When the (100) surface of tetragonal CuIn2PSe2 [I-4m2, No. 119] (8.2 Å slab) is calculated with r2SCAN, the IP is 4.68 eV.
We ran HSE06 on the (010) surface of orthorhombic CdHg4SeTe4 [Imm2, No. 44] (9.1 Å slab) and found that its IP is 5.48 eV.